According to DFT-r2SCAN, orthorhombic La₆In₅Sb [#71] has a nearest-neighbour La–In distance of 3.33 angstrom and a nearest-neighbour La–Sb distance of 3.37 angstrom.
At the DFT-r2SCAN level, tetragonal strontium hafnate [#99] shows a nearest-neighbour Hf–O distance of 2.04 angstrom and a nearest-neighbour Sr–O distance of 2.85 angstrom.
According to DFT-r2SCAN, LaMg2Cu9 [P63/mmc] has a shortest Cu–Cu distance of 2.45 angstrom, a nearest-neighbour Mg–Cu distance of 2.83 angstrom and a nearest-neighbour La–Cu distance of 2.91 angstrom.
At the DFT-r2SCAN level, tetragonal Ca₃LaPt₄ [#123] shows a nearest-neighbour Ca–Pt distance of 3.04 angstrom and a nearest-neighbour La–Pt distance of 3.05 angstrom.
According to DFT-r2SCAN, orthorhombic Ba₃U₂O₄N₃ [#71] has a nearest-neighbour U–N distance of 2.14 angstrom, a nearest-neighbour U–O distance of 2.16 angstrom and a nearest-neighbour Ba–O distance of 2.64 angstrom.
According to DFT-r2SCAN, trigonal Rb₂SeF₆ [#164] has a nearest-neighbour Se–F distance of 1.95 angstrom and a nearest-neighbour Rb–F distance of 2.96 angstrom.
According to r2SCAN+U+rVV10, trigonal K₃CaMn₂Cl₉ [#164] has a nearest-neighbour Mn–Cl distance of 2.49 angstrom, a nearest-neighbour Ca–Cl distance of 2.65 angstrom and a nearest-neighbour K–Cl distance of 3.50 angstrom.
According to r2SCAN+rVV10, trigonal Pr₂GeBr₂ [#164] has a nearest-neighbour Pr–Ge distance of 3.01 angstrom and a nearest-neighbour Pr–Br distance of 3.06 angstrom.